Computed values

At the CCSD(T)//ωB97X-D3(BJ) level, SiBr2I⁺ formation from gas-phase SiClBr2I (e⁻ + SiClBr2I → SiBr2I⁺ + Cl + 2e⁻) (remark: not checked against measurements) shows a thermochemical threshold Eth(0 K) of 11.85 eV.
At the PBE0-D3(BJ)//ωB97X-D3(BJ) level, the gas-phase dissociative ionization e⁻ + Ru(Me-amd)(CO) → Ru(CO)⁺ + Me-amd + 2 e⁻ (Me-amd: N,N'-dimethylacetamidinato) (remark: not checked against measurements) shows a thermochemical threshold Eth(0 K) of 10.95 eV.
According to CCSD(T)//ωB97X-D3(BJ), the gas-phase dissociative electron attachment e⁻ + GaOCl → GaO + Cl⁻ (remark: not checked against measurements) has a thermochemical threshold Eth(0 K) of 0.21 eV.
At the CCSD(T)//ωB97X-D3(BJ) level, the reaction SnFI(g) + e⁻ → SnF⁻(g) + I(g) (remark: not checked against measurements) shows a thermochemical threshold Eth(0 K) of 1.63 eV.
According to B2GP-PLYP-D3(BJ)//ωB97X-D3(BJ), the gas-phase ion-pair formation e⁻ + IrCp(C2H4) → Ir(C2H4)⁺ + Cp⁻ + e⁻ (remark: not checked against measurements) has a thermochemical threshold Eth(0 K) of 9.86 eV.
At the r2SCAN-D4//ωB97X-D3(BJ) level, the gas-phase ion-pair formation e⁻ + InMe2(OSiH3) → InMe(OSiH3)⁺ + CH3⁻ + e⁻ (remark: not checked against measurements) shows a thermochemical threshold Eth(0 K) of 9.34 eV.
According to r2SCAN-D4//ωB97X-D3(BJ), the gas-phase dissociative electron attachment e⁻ + Si(OH)3(OMe) → Si(OH)2(OMe)⁻ + OH (remark: not checked against measurements) has a thermochemical threshold Eth(0 K) of 4.45 eV.
At the ωB97M-V//ωB97X-D3(BJ) level, electron-impact ion-pair formation from gas-phase CH2=CF giving C2HF⁺ and H⁻ (parent molecule: 1-fluorovinyl radical) (remark: not checked against measurements) shows a thermochemical threshold Eth(0 K) of 12.38 eV.